Calculated properties

DFT-PBEsol gives Se-site P (next to 1 Hf and 2 Ti) in a sheet of HfTi2VSe8 (1 out of 16) a work function of 5.43 eV.

PBEsol+SOC gives a (110)-oriented bcc elemental iron surface (Im-3m) (5.9 Å thin film) a work function of 5.03 eV. In the lab, it shows a work function of 5 eV (single crystal, (110) face).

DFT-r2SCAN gives Rh-site Au (site 1 of 2) in Ti6Rh7Al16 (Fm-3m) (1 out of 7) a lattice parameter a of 12.10 Å, a doped-site bond distance d_avg, averaged over the 8 nearest neighbours of 2.585 Å and a ΔV_atom/V_atom of 1.459 %.

DD-RSH-CAM gives neutral interstitial H in Na3Ca3AlSb4 (P63mc) (periodic cell with 44 atoms) (remark: doubtful) a total spin moment m_s of the cell of 1 μ_B.

DFT-PBEsol predicts that a neutral Ni-on-Rh antisite defect (site 2 of 3) in Rh3NiAl6 (P3m1) (30-atom host supercell, chemical potentials taken from the elemental phases) has a formation enthalpy of 0.50 eV.

DFT-HSE06 predicts that V substituting for Mg in MgAl2O4 (Cmcm) (1 in 10) has a lattice parameter a of 2.778 Å, a lattice parameter b of 9.180 Å, a c-axis lattice parameter of 9.374 Å and a ΔV_atom/V_atom of 0.611 %.

HSEsol gives Ga-site Mo in rhombohedral perovskite lanthanum gallium oxide (1 out of 8) (remark: doubtful) a theoretical largest E_g near the Fermi energy of 3.011 eV. In experiments on undoped LaGaO3 (orthorhombic perovskite, Pnma), the band gap is 4.4 eV.

GAM predicts that a neutral vacant Sr site (site 1 of 2) in Sr3VN3 (Cmcm) (periodic cell with 28 atoms) has a total spin moment m_s of the cell of 2.001 μ_B and a largest local magnetic moment (spin contribution) of 0.548 μ_B.

MN15 predicts that Hg-site Au in MgHgZnS3 (C2) (1 out of 5) (remark: doubtful) has a theoretical largest E_g near the Fermi energy of 2.380 eV.

r2SCAN+D4 gives a (11-20)-oriented NiAs-type aluminum monophosphide surface (7.2 Å thin film) (remark: doubtful: it includes the strain energy of another functional's geometry) a surface formation energy of 0.79 J/m2.

DFT-PBEsol predicts that a neutral Ti-on-Nb antisite defect in TiNbMo6 (P4/mmm) (32-atom host supercell, chemical potentials taken from the elemental phases) has a formation enthalpy of -0.15 eV.

PBEsol+DMFT predicts that Ni5GeS2 (I4/mmm) has a largest paramagnetic-state d-shell local moment at long times of 0.099 μ_B and an instantaneous d-shell moment (maximum over sites) of 1.036 μ_B.

DFT-HSE06 gives In-site Pb in Cu6InO8 (Fm-3m) (1 out of 4) a near-Fermi-level density of states (DOS, window half-width ≈ 0.4 eV) of 0.320 states/eV per atom.

PBEsol+DMFT gives Co2NiCuAl4 (P4mm) a largest paramagnetic-state d-shell local moment at long times of 0.207 μ_B, an instantaneous d-shell moment (maximum over sites) of 1.329 μ_B and a ratio of the quasiparticle effective mass to the band mass of 1.338.

DFT-r2SCAN predicts that a (110)-oriented Mg3ZrPt2 surface (Pmc21) (7.4 Å thin film) has a surface formation energy of 1.46 J/m2.

DFT-HSE06 predicts that a (100)-oriented YScTe surface (P4/nmm) (8.4 Å thin film) has a work function of 3.45 eV.

PET-MAD-S 1.6 (machine-learned potential) predicts that KTl2AgH4 (Imm2) has a formation energy from the elements of 0.13 eV/atom.

MACE-MPA-0 (machine-learned potential) gives Rh-site Pd in Mg3TiRh4 (P4/mmm) (1 out of 16) a substitutional energy of -0.18 eV.

HISS gives a (11-20)-oriented KMg2Cd2As3 surface (R-3m) (4.4 Å thin film) a theoretical energy band gap of 2.13 eV.

DFT-HSE06 predicts that P substituting for Se (site 2 of 4) in Pb7Se4Te3 (Cm) (1 in 12) (remark: doubtful: it includes the strain energy of another functional's geometry) has a substitutional energy of 2.04 eV.

DFT-r2SCAN gives the (11-20) surface of Ba2CdZnO2S2 (P3m1) (8.2 Å film) an E_vac − E_VBM of 4.56 eV.

DFT-PBEsol predicts that a film, in (101) orientation, of Sr2Sb2Te (thickness t ≈ 12 Å (ordered-cell indices), Bi substitution at the outermost Sb sites) (remark: doubtful: the gap is so narrow that the bands may be crossed or inverted) has a theoretical energy band gap of 0.10 eV.

DFT-PBEsol predicts that a (010)-oriented BaIrP surface (Cmce) (7.7 Å thin film) has a near-Fermi-level density of states (DOS, window half-width ≈ 0.2 eV) of 0.597 states/eV per atom.

DFT-r2SCAN predicts that Mo substituting for W (next to 4 Ge and 6 Si) in W5Ge4Si6 (I4mm) (20% Mo) has a near-Fermi-level density of states (DOS, window half-width ≈ 0.4 eV) of 0.145 states/eV per atom.

TM predicts that Al-site Sn (site 1 of 3) in Sr2MgIn3Al4 (P-4m2) (1 out of 16) has a near-Fermi-level density of states (DOS, window half-width ≈ 0.4 eV) of 0.291 states/eV per atom.

AK13 predicts that CaP2O4H4 (C2/c) has a theoretical largest E_g near the Fermi energy of 7.992 eV and a theoretical highest occupied to lowest unoccupied eigenvalue gap of 7.992 eV.

DFT-PBEsol gives a (10-10)-oriented W6Ag surface (R-3) (10.3 Å thin film) a near-Fermi-level density of states (DOS, window half-width ≈ 0.2 eV) of 0.727 states/eV per atom.

DFT-r2SCAN gives a (100)-oriented Sc2Au2Zn3 surface (C2/m) (13.2 Å thin film) a surface formation energy of 1.38 J/m2.

PET-MAD-S 1.6 (machine-learned potential) gives NaAgZn2In2S6 (Pm) a Debye temperature Θ_D from the average sound velocity of 234.6 K.

PBEsol+DMFT gives a (100)-oriented CuFeSb surface (P4/nmm) (5.8 Å thin film) a largest paramagnetic-state d-shell local moment at long times of 2.364 μ_B and an instantaneous d-shell moment (maximum over sites) of 2.605 μ_B.

SevenNet-0 (machine-learned potential) predicts that MgCr5TeSe7 (R3m) has a Hill-averaged shear modulus G_H of 18.67 GPa, a modulus of elasticity (Hill average) of 51.07 GPa, a highest Γ-point phonon frequency of the simulation cell of 283.2 cm⁻¹, a mixing energy relative to MgCr5Te8 and MgCr5Se8 in the F-43m structure of 15.65 meV per atom, a Poisson's ratio (Hill) of 0.368 and a polycrystalline longitudinal sound velocity of 4.197 km s⁻¹.

DFT (LDA) predicts that N substituting for C in Zr2TiC (P-6m2) (1 in 8) (remark: doubtful: the average over energy may be far from the value at the Fermi level itself, and can even change the other way) has a near-Fermi-level density of states (DOS, window half-width ≈ 0.4 eV) of 0.896 states/eV per atom.